DFT results

Calculations on the (11-20) surface of Ti2CoNi2Si4 [P3m1] (3.8 Å film) with DFT-r2SCAN yield a surface energy of 2.1 J/m².

Calculations on the Ti2NiZn5 (100) surface [I4/mmm, #139] (9.6 Å film) with DFT (LDA) yield a density of states within about 0.2 eV of the Fermi level of 0.863 states/eV per atom and a largest spin moment on one atom of 0.000 μB.

With DFT (LDA), we obtain for a V_Y^0 center (site 1 of 2) in Y6SbTe3S2 [C2/m, #12] (36-atom cell) a density of states within about 0.4 eV of the Fermi level of 0.399 states/eV per atom.

With MS-PBEl, we obtain for UAs [Fm-3m] a density of states within about 0.4 eV of the Fermi level of 2.607 states/eV per atom, a spin polarisation near the Fermi level of 77.62 % and a largest spin moment on one atom of 2.273 μB. As measured, UAs (Fm-3m) has an ordered moment of 1.93 μB (rock-salt, for U, neutron scattering).

With SCAN, we obtain for a sheet of CaHI an electron affinity of 2.5 eV.

Calculations on the RuCrP2 (110) surface [Pmc21, #26] (8.1 Å film) with DFT-HSE06 (remark: doubtful: it includes the strain energy of another functional's geometry) yield a surface energy of 0.0 J/m².

With r2SCAN+SOC, we obtain for BaSn2Ge [I-42m, #121] (remark: doubtful: it includes the strain energy of another functional's geometry) an energy of mixing from BaGe3 and BaSn3 in the I4/mmm structure of 21.23 meV/atom.

Calculations on SnSi4Ge4C [Cm, #8] with DFT-r2SCAN yield a shear modulus (Hill average) of 61.12 GPa, a Young's modulus (Hill average) of 148.7 GPa, a Poisson's ratio (Hill average) of 0.216, a Vickers hardness (empirical estimate) of 9.229 GPa, a longitudinal speed of sound in a polycrystal of 6.162 km/s and a transverse speed of sound in a polycrystal of 3.708 km/s.

Calculations on a Si_In center (site 1 of 2) in Cu2ZnIn2S5 [P1, #1] (1 in 8) with DFT-r2SCAN yield a lattice constant a of 3.897 Å, a lattice constant b of 5.435 Å, a lattice constant c of 10.31 Å, a mean distance from the doped site to its 4 nearest neighbours of 2.179 Å and a change in volume per atom of -1.159 %.

Calculations on Ta3Nb5N6 [Amm2] with TM (remark: doubtful: it includes the strain energy of another functional's geometry) yield a formation energy of -1.1 eV per atom.

Calculations on a Pb_Bi center in SrBi2Al2O7 [R32, #155] (1 in 8) with DFT-HSE06 yield a substitution energy of 1.7 eV.

With DFT-PBEsol, we obtain for SrPd2AsP3 [Imm2] a density of states within about 0.4 eV of the Fermi level of 0.254 states/eV per atom, a shear modulus (Hill average) of 29.25 GPa, a Young's modulus (Hill average) of 79.76 GPa, a highest zone-centre vibration of the computed cell of 481.0 cm⁻¹, a Poisson's ratio (Hill average) of 0.363 and a longitudinal speed of sound in a polycrystal of 4.935 km/s.